Within rev-vdW-DF2, the step with initial state cyclo[C(CH(CH3)2)CH2CH2C(CH3)CHCH]* and final state cyclo[C(CH(CH3)2)CHCH2C(CH3)CHCH]* + H* on Ru (0001) (remark: not checked against measurements) is found to have a reaction energy (each species adsorbed separately) of -0.86 eV.
One Kr atom in SiO2 (amorphous, ordinary density, from bond switching) (at one cell's bottleneck, in a ring of 10 Si and 10 O atoms, centred 2.59 Å from the nearest atom of the undisturbed glass, closest contact Kr to O 2.85 Å) was studied in PBE0-D3(BJ) on r2SCAN+rVV10 geometries (remark: the same calculation in r2SCAN+rVV10 missed its lab check on average over such films; the glass is a bond-switching model), where its barrier to permeation (highest point of the easiest path through the glass, relative to the free gas) equals 0.71 eV and its barrier to diffusion (highest point of the easiest path through the glass, relative to the lowest site) equals 0.99 eV.
Within ωB97M-V//ωB97X-D3(BJ), gaseous WI5⁺ (singlet, cation of: tungsten pentaiodide) (remark: a ground state's spin is unsure; the ion may have a lower form) is found to have an electronic energy of the triplet relative to the singlet of 0.00 eV.
Within RPBE on rescaled rev-vdW-DF2 geometries, manganese incorporated substitutionally at one site in the highest atomic plane of the stepped molybdenum (321) surface (remark: the same calculation in rev-vdW-DF2 missed its lab check on pure metals) is found to have a substitution energy (Mn taken from a free Mn atom, Mo returned to solid Mo) of -3.43 eV.
Within CCSD(T)//ωB97X-D3(BJ), dissociative electron attachment to gas-phase NbOBr yielding NbBr⁻ + O (remark: not checked against measurements; some of this molecule's thresholds have a large triples correction; a ground state's spin is unsure) is found to have a thermochemical threshold energy at 0 K of 6.50 eV.
the gas-phase reaction TiF4 + SiH4 → TiHF3 + SiH3F was studied in ωB97M(2)//PBE0-D3(BJ) (remark: not checked against measurements), where its reaction enthalpy at 298 K equals 81.1 kJ/mol.
The reaction Ru(tmm)(CO)3 → Ru(tmm)(CO)2* + CO (Ru(tmm)(CO)3 = tricarbonyl(trimethylenemethane)ruthenium) at a full inhibitor layer of butylamine (bound by BuNH2 → C4H11N*; 1.7 per nm²), less one molecule per cell, on non-crystalline Si3N4 with 4.3 surface NH2 and 4.3 surface NH per square nanometer (1.16 nm² cell) was studied in r2SCAN+rVV10 (remark: not checked against measurements; a lower path may exist; an unconfirmed saddle; its edge-sharing tetrahedra may be unusually reactive; one patch of a glass that a learned potential made; other bonds change too; the slab has a lower form; the top may be a constrained point on the way into the layer), where its transition-state energy (relative to the separated reactants) equals 0.86 eV, its activation barrier (from the adsorbed state) equals 1.59 eV and its shift of the transition-state energy by the inhibitor (inhibited less uninhibited surface, each at its best site) equals -0.06 eV.
Within CCSD(T)//ωB97X-D3(BJ), the gas-phase dissociation MoH2F → MoHF + H (remark: not checked against measurements) is found to have a bond dissociation energy at 0 K of 2.56 eV.
nitrogen substituting for oxygen in amorphous indium gallium zinc oxide (In:Ga:Zn = 2:1:2) (at an O site originally bonded to Ga at 1.82 Å, In at 2.17 Å, In at 2.27 Å, In at 2.31 Å, Fermi level at the conduction band minimum, against ½N2 and ½O2) was studied in DD-PBE0 (remark: a learned potential made the glass; not checked against measurements, and a related check on crystals missed; one site in one model), where its formation energy (charge +1) equals 6.10 eV and its formation energy (charge -1) equals 3.12 eV.
An O atom (of a hydroxyl; neighbours Ga at 1.89 Å (which has 4 O), In at 2.25 Å (6 O); H at 0.987 Å; 0.99 Å from the defect) at interstitial H (charge -1; as a hydroxyl; nearest metals Ga at 2.5 Å, Ga at 2.7 Å, In at 2.8 Å, Ga at 3.2 Å and Zn at 3.2 Å) in InGaZnO4 in the amorphous phase was studied in r2SCAN (remark: such values missed their lab check; a learned potential made the glass; it may ionize in a larger cell; metals trap two of the electrons, and in HSE06 such forms are almost never as stable as charge +1; includes a lasting rearrangement of the glass), where its quadrupole coupling C_Q of ¹⁷O equals 5.40 MHz and its field-gradient asymmetry η equals 0.80.
Within r2SCAN, CSi (P63mc) (4H polytype, in shear on (11-22) along [-1-123], other stresses relaxed) (remark: this method missed its lab check) is found to have an ideal shear strength (first peak of the true stress) of 35.5 GPa and a ratio of the ideal strength to the shear modulus of 0.186.
An H atom (neighbours Ga at 1.62 Å (which has 3 O), Ga at 1.95 Å (3 O); nearest O at 2.70 and 2.72 Å) at an O vacancy holding one H (charge 0; as H on metal; the missing O was bonded to 3 Ga; nearest metals Ga at 1.7 Å, Ga at 2.2 Å, Ga at 2.3 Å, Zn at 3.2 Å and Ga at 3.5 Å) in amorphous Ga-Zn mixed oxide with a molar Ga-to-Zn ratio of 5:1 was studied in HSE06 on r2SCAN geometries (remark: a learned potential made the glass; this form is never the stable one in HSE06), where its net s spin on the atom (in its PAW sphere) equals 0.009 electrons.
C on In's site in InAl7N8 (Cm) (an ordered alloy) was studied in HSE06, where its distance from the C atom to its nearest neighbour, N (charge +1) equals 1.56 Å, its displacement of the C atom from the lattice site (charge +1) equals 0.03 Å, its distance from the C atom to its nearest neighbour, N (charge 0) equals 1.47 Å, its displacement of the C atom from the lattice site (charge 0) equals 0.66 Å, its distance from the C atom to its nearest neighbour, N (charge -1) equals 1.57 Å and its displacement of the C atom from the lattice site (charge -1) equals 0.95 Å.
The reaction Ga* + F* + Al(CH3)3(g) → Ga(CH3)* + AlF(CH3)2(g) at a top Ga atom (originally bonded to 3 N and 3 F) on GaN(0001), with three F for every four top Ga atoms (1.40 nm² cell) was studied in r2SCAN+rVV10 (remark: not checked against measurements; the polar slab has an unscreened field), where its reaction energy of the ligand's uptake equals -1.15 eV.
gaseous RuI(CO) (name: carbonyliodoruthenium) was studied in CCSD(T)//ωB97X-D3(BJ) (remark: not checked against measurements; a ground state's spin is unsure), where its vertical ionization energy equals 8.54 eV, its adiabatic ionization energy equals 8.11 eV and its adiabatic electron affinity equals 2.66 eV.
Within r2SCAN+rVV10, wurtzite ZnO doped with 33.3% Be on the cation sites (stress-free, one quasi-random Zn32Be16O48 cell) (remark: not checked against measurements) is found to have a static permittivity perpendicular to c (at fixed strain) of 8.79 and a static permittivity along c (at fixed strain) of 9.71.